compound  space group  functional  electron Fröhlich parameter αe  electron polaron binding energy Ep [meV]  polaron-renormalized electron effective mass [m_e]  valence-band Fröhlich constant  hole-polaron binding energy Eb [meV]  hole polaron effective mass [m_e]
Sr2InAlS5  Cmc21  DFT (r2SCAN)  1.78  53  0.54  3.71  112  4.3